Calculated properties

monoclinic HfO2, zirconium at the hafnium position paired with fluorine at the oxygen position
functional: HSE06
E_b for (F_O-Zr_Hf) (q = +1) formed from F_O (q = +1) + Zr_Hf (q = 0) (isolated defects minus complex): 0.02 eV
E_b for (F_O-Zr_Hf) (q = 0) formed from F_O (q = 0) + Zr_Hf (q = 0) (isolated defects minus complex): 0.35 eV
E_b for (F_O-Zr_Hf) (q = -1) formed from F_O (q = 0) + Zr_Hf (q = -1) (isolated defects minus complex): 0.32 eV